Computed values

rev-vdW-DF2 run on an adlayer of NH on Al-terminated Al3Ti(110), 1.4 nm² cell (remark: lies above a mixture of thinner and denser layers in rev-vdW-DF2) finished: eΦ at an adsorbate coverage of 6.4 per nm² = 3.08 eV, eΦ at an adsorbate coverage of 8.6 per nm² = 3.27 eV, eΦ at an adsorbate coverage of 10.7 per nm² = 3.36 eV
rev-vdW-DF2 run on CH3O adsorbed on N/Ti-terminated TiN(100), simulation cell of 1.07 nm² in the surface plane (remark: the surface itself rearranges; a forced packing, past saturation) finished: eΦ at an adsorbate coverage of 12.1 per nm² = 3.13 eV, adsorbate Bader charge, averaged over the adlayer, at 12.1 adsorbates/nm² = -0.52 e
rev-vdW-DF2 run on SiH3 adlayer on the Si-terminated TaSi2 (10-12) facet, simulation cell of 1.53 nm² in the surface plane (remark: the surface itself rearranges; at best metastable in rev-vdW-DF2) finished: eΦ at an adsorbate coverage of 9.2 per nm² = 4.76 eV
rev-vdW-DF2 run on atomic P overlayer on the Al-terminated (001) plane of theta-phase CuAl2, simulation cell of 1.46 nm² in the surface plane (remark: the surface itself rearranges; may be far too high, as forms that rebuild the surface were set aside) finished: eΦ at an adsorbate coverage of 10.9 per nm² = 5.18 eV, adsorbate Bader charge, averaged over the adlayer, at 10.9 adsorbates/nm² = -1.08 e, eΦ at an adsorbate coverage of 13.7 per nm² = 5.17 eV, adsorbate Bader charge, averaged over the adlayer, at 13.7 adsorbates/nm² = -0.71 e
r²SCAN+rVV10 run on initially unpassivated aluminum (100) surface with oxygen adsorbed to an areal density of 9.4 atoms/nm², lateral cell area of 1.27 nm² (remark: a rebuilt layer, which a real surface needn't reach; this method missed its lab check on level shifts) finished: vacuum level relative to the Fermi level = 3.82 eV, ΔΦ relative to the unmodified surface = -0.60 eV
rev-vdW-DF2 run on single Mo atom on free-standing monolayer 1H-TaS2 with a single Ta vacancy, adsorption site, 47-atom periodic sheet finished: work function of the atom-bearing side = 6.10 eV
rev-vdW-DF2 run on Co adatom layer on CoAl(110) terminated by both Al and Co atoms, simulation cell of 0.91 nm² in the surface plane (remark: lies above a mixture of thinner and denser layers in rev-vdW-DF2) finished: eΦ at an adsorbate coverage of 13.2 per nm² = 4.93 eV, adsorbate Bader charge, averaged over the adlayer, at 13.2 adsorbates/nm² = -0.27 e, eΦ at an adsorbate coverage of 15.4 per nm² = 5.00 eV, adsorbate Bader charge, averaged over the adlayer, at 15.4 adsorbates/nm² = -0.24 e
rev-vdW-DF2 run on atomic H adlayer on Si-terminated CoSi2(111), simulation cell of 1.12 nm² in the surface plane finished: eΦ at an adsorbate coverage of 21.5 per nm² = 4.72 eV, adsorbate Bader charge, averaged over the adlayer, at 21.5 adsorbates/nm² = -0.42 e, eΦ at an adsorbate coverage of 23.3 per nm² = 4.58 eV, adsorbate Bader charge, averaged over the adlayer, at 23.3 adsorbates/nm² = -0.42 e
rev-vdW-DF2 run on molybdenum (321) surface with adsorbed CO, simulation cell of 1.11 nm² in the surface plane (remark: the surface itself rearranges; at best metastable in rev-vdW-DF2; a forced packing, past saturation; may be far too high, as forms that rebuild the surface were set aside) finished: eΦ at an adsorbate coverage of 19.8 per nm² = 6.21 eV, adsorbate Bader charge, averaged over the adlayer, at 19.8 adsorbates/nm² = -0.50 e
r2SCAN run on WC (P-6m2), free-standing 1.19 nm diameter [10-10] nanowire, 54 atoms per repeat, as W27C27 (remark: this method missed its lab check on elements' work functions; magnetic here, unlike the bulk, perhaps spuriously) finished: workfunction ϕ = 4.39 eV
rev-vdW-DF2 run on layer of adsorbed NH2 on Mo/Si-terminated tetragonal MoSi2(110), simulation cell of 1.25 nm² in the surface plane finished: eΦ at an adsorbate coverage of 7.2 per nm² = 2.73 eV, adsorbate Bader charge, averaged over the adlayer, at 7.2 adsorbates/nm² = -0.70 e, eΦ at an adsorbate coverage of 8.8 per nm² = 2.79 eV, adsorbate Bader charge, averaged over the adlayer, at 8.8 adsorbates/nm² = -0.68 e
PBEsol on rescaled r²SCAN geometries run on NiSi2 (Fm-3m), free-standing 1.66 nm diameter [110] nanowire, 63-atom Ni21Si42 repeat unit (remark: this method missed its lab check on elements' work functions) finished: workfunction ϕ = 4.72 eV
PBEsol on rescaled r²SCAN geometries run on Mo3Al (Pm-3n), free-standing 0.48 nm diameter [100] nanowire, 6-atom Al2Mo4 repeat unit (remark: this method missed its lab check on elements' work functions) finished: workfunction ϕ = 3.94 eV
rev-vdW-DF2 run on C-covered Ni(111) surface (atomic C adlayer), simulation cell of 0.85 nm² in the surface plane finished: eΦ at an adsorbate coverage of 1.2 per nm² = 5.36 eV, adsorbate Bader charge, averaged over the adlayer, at 1.2 adsorbates/nm² = -0.76 e, eΦ at an adsorbate coverage of 4.7 per nm² = 5.44 eV, adsorbate Bader charge, averaged over the adlayer, at 4.7 adsorbates/nm² = -0.74 e
PBEsol on rescaled r²SCAN geometries run on Ru (P63/mmc), free-standing 0.23 nm thick (10-10) film, 2 atomic planes, both surfaces ending in Ru 0.78 Å above the adjacent plane as cut (remark: this method missed its lab check on elements' work functions; the relaxation wasn't fully converged) finished: workfunction ϕ = 5.30 eV
r²SCAN+rVV10 run on Ca adatom on free-standing graphene with a tetravacancy (one C and its three nearest neighbours removed), adsorption site, 68-atom periodic sheet finished: work function of the atom-bearing side = 3.43 eV
rev-vdW-DF2 run on adsorbed atomic silicon on Si/Ti-terminated Ti5Si3(0001), simulation cell of 1.44 nm² in the surface plane (remark: at best metastable in rev-vdW-DF2; the program warned about an electronic state) finished: eΦ at an adsorbate coverage of 19.4 per nm² = 4.70 eV, adsorbate Bader charge, averaged over the adlayer, at 19.4 adsorbates/nm² = -0.15 e
r²SCAN+rVV10 run on bare W(110), full inhibitor layer of butanethiol (bound by BuSH → C4H9* + S* + ½ H2), 1.48 nm² cell, 2.7 molecules per nm² (remark: the first product reacted further; this form may be reached only by further steps) finished: electronic work function (eWF) = 3.39 eV
r²SCAN+rVV10 run on one Cr atom on freestanding single-layer graphene hosting a DV(555-777) defect, adsorption site, 70-atom periodic sheet finished: work function of the atom-bearing side = 3.97 eV
RPBE on rescaled r²SCAN geometries run on PtAl (P213), free-standing 1.13 nm thick (111) film, 16 atomic layers thick, inequivalent surfaces, Pt termination on top, cleaved 0.87 Å above the next Al plane (remark: this method missed its lab check on elements' work functions) finished: average work function of the top and bottom surfaces = 4.57 eV
rev-vdW-DF2 run on atomic Ir adsorbed on Si-terminated IrSi(011) (axes b < a < c), simulation cell of 1.57 nm² in the surface plane (remark: at best metastable in rev-vdW-DF2; lies above a mixture of thinner and denser layers in rev-vdW-DF2; may be far too high, as forms that rebuild the surface were set aside) finished: eΦ at an adsorbate coverage of 15.3 per nm² = 5.55 eV, adsorbate Bader charge, averaged over the adlayer, at 15.3 adsorbates/nm² = -0.28 e
PBEsol on rescaled r²SCAN geometries run on Au (Fm-3m), free-standing 0.24 nm thick (111) film, 1 monolayer (remark: this method missed its lab check on elements' work functions) finished: workfunction ϕ = 5.79 eV
r²SCAN+rVV10 run on pseudomorphic Co film on TiN(111), with the next N layer fully replaced by O, θ = 1 ML (remark: an idealized termination) finished: vacuum level relative to the Fermi level = 4.74 eV, shortest distance between the first layer and substrate O atoms = 1.95 Å, atoms-in-molecules (AIM) charge per atom of the first layer = 0.28 e, unsigned Hirshfeld spin moment per atom in the outermost layer = 2.31 μB, surface-layer d-band centre with respect to the Fermi level = -1.51 eV
r²SCAN+rVV10 run on one Ti atom on free-standing graphene with a single C vacancy under 2% biaxial tensile strain, adsorption site, 71-atom periodic sheet finished: work function of the atom-bearing side = 3.76 eV
RPBE//r²SCAN+rVV10 run on Cl-covered NiAl(110) at a coverage of 1.1 Cl atoms/nm², starting from the clean surface, lateral cell area of 0.92 nm² (remark: r2SCAN+rVV10 missed its lab check on level shifts) finished: vacuum level relative to the Fermi level = 4.58 eV, ΔΦ relative to the unmodified surface = -0.04 eV
rev-vdW-DF2 run on layer of NH2 adsorbates on the mixed Sc–Si termination of ScSi(010) (axis convention c < a < b), simulation cell of 1.16 nm² in the surface plane finished: eΦ at an adsorbate coverage of 6.9 per nm² = 2.95 eV, adsorbate Bader charge, averaged over the adlayer, at 6.9 adsorbates/nm² = -0.70 e
rev-vdW-DF2 run on layer of adsorbed acetylacetonate ligands on the Al/Sc-terminated Al3Sc(111) surface, 1.16 nm² cell, acac: acetylacetonate (remark: the surface itself rearranges; at best metastable in rev-vdW-DF2; a forced packing, past saturation) finished: eΦ at an adsorbate coverage of 4.3 per nm² = 2.54 eV, adsorbate Bader charge, averaged over the adlayer, at 4.3 adsorbates/nm² = -1.69 e
rev-vdW-DF2 run on Cl-covered Rh(111) surface (atomic Cl adlayer), simulation cell of 1.01 nm² in the surface plane finished: eΦ at an adsorbate coverage of 8.9 per nm² = 6.05 eV, adsorbate Bader charge, averaged over the adlayer, at 8.9 adsorbates/nm² = -0.34 e, eΦ at an adsorbate coverage of 10.9 per nm² = 6.06 eV, adsorbate Bader charge, averaged over the adlayer, at 10.9 adsorbates/nm² = -0.30 e, eΦ at an adsorbate coverage of 11.9 per nm² = 6.02 eV, adsorbate Bader charge, averaged over the adlayer, at 11.9 adsorbates/nm² = -0.29 e
r²SCAN+rVV10 run on molybdenum film strained to the in-plane lattice constant of bare MgO(100), θ = 1 ML finished: vacuum level relative to the Fermi level = 4.76 eV, shortest distance between the first layer and substrate O atoms = 2.16 Å, atoms-in-molecules (AIM) charge per atom of the first layer = -0.10 e, unsigned Hirshfeld spin moment per atom in the outermost layer = 0.00 μB, surface-layer d-band centre with respect to the Fermi level = -0.16 eV
PBEsol on rescaled r²SCAN geometries run on TiSi (Pnma), free-standing 0.56 nm diameter [010] nanowire, 6-atom Ti3Si3 repeat unit (remark: this method missed its lab check on elements' work functions) finished: workfunction ϕ = 4.00 eV
r²SCAN+rVV10 run on individual Ag atom on free-standing graphene with a pore-6 defect (six atoms of one ring removed) and 6 O substitutionals on the rim sites, adsorption site, 66-atom periodic sheet finished: work function of the atom-bearing side = 3.80 eV
PBEsol on rescaled r²SCAN geometries run on RuAl (Pm-3m), free-standing 0.48 nm diameter [100] nanowire, 4-atom Al2Ru2 repeat unit (remark: this method missed its lab check on elements' work functions) finished: workfunction ϕ = 4.02 eV